Calculated properties

compound & symmetry & method & remark & result \\
\hline
Ac2Te3S2 & C2 & DFT (r2SCAN) & - & volume 35.7 Å³/atom \\
V5MoGe2 & C2 & DFT (r2SCAN) & - & E$_{form}$ -0.38 eV per atom \\
ordered Hf$_{0.25}$Zr$_{0.5}$Ti$_{0.25}$Pt & Pmm2 & DFT (r2SCAN) & - & bulk modulus B 182 GPa \\
CaGa$_2$O$_4$ (monocalcium gallate) & Pna2$_1$ & r2SCANh & without LO-TO splitting & highest phonon wavenumber at q = 0 (without LO–TO splitting) 779 cm-1 \\
BaC$_7$ & Cmmm & DFT (r2SCAN) & - & crystallographic density D$_x$ 3.68 g/cm3; E$_{hull}$ (compound itself excluded from the hull) 13 meV per atom; cohesive energy (E$_{coh}$) 7.03 eV per atom; electronic density of states at the Fermi level N(E$_F$) 0.24 per eV per atom \\
V$_3$Pb$_4$KO$_{12}$ & P6$_3$ & r2SCAN+U & - & modulus of rigidity 23 GPa; modulus of elasticity in tension 58 GPa \\
AuO & I4$_1$/a & DFT (r2SCAN) & - & calculated bandgap energy 0.52 eV \\
Ta$_3$B$_2$N & Cmmm & DFT (r2SCAN) & - & net magnetic moment μ 0.00 μB/atom \\